First-principles data

Sc2SbAs (R-3m) was studied in HSE, where its electronic density of states near the Fermi level (within about 0.2 eV) equals 0.116 states/eV per atom.
Within HSE, CsRb2NbSe3Te (Cm) is found to have a lattice parameter a of 9.128 Å, a lattice parameter b of 10.86 Å, a cell length c of 7.810 Å, a mass density of 3.872 g cm⁻³, an average distance from each atom to its closest neighbor of 2.831 Å and an angle between the a and c axes of the conventional cell of 122.5 deg.
Within HSE, Y3PS2 (P-3m1, no. 164) is found to have an electronic density of states near the Fermi level (within about 0.2 eV) of 0.297 states/eV per atom.
Within r²SCAN, Al5ZrTaTi (P4/mmm, no. 123) is found to have a volume per atom of 16.7 Å3/atom.
CuPtRhNb (I-4m2, no. 119) was studied in SevenNet-0 (machine-learned potential) (remark: without LO-TO splitting), where its ω_max(Γ) equals 167 1/cm.
InRbF2Cl2 (P4/mmm, no. 123) was studied in GGA-PBEsol, where its elastic modulus C13 equals 17.69 GPa, its elastic modulus C33 equals 65.66 GPa, its elastic modulus C44 equals 9.82 GPa, its 50th-percentile optical transition energy equals 9.807 eV, its Voigt-Reuss-Hill Poisson ratio ν_VRH equals 0.305 and its polycrystalline longitudinal elastic wave velocity v_l equals 4.308 km s⁻¹.
Within GFN1-xTB (tight binding), CuPt-ordered AlGaAs2 (R3m, no. 160) (+1.5% biaxial strain parallel to (0001)) is found to have an energy relative to the unstrained structure of 3.768 meV/atom and an average in-plane stress (σ_xx + σ_yy)/2 (tensile > 0) of 1.728 GPa.
Within GGA-PBEsol, AuSr2Sb (Amm2, no. 38) is found to have a K_0 of 42 GPa.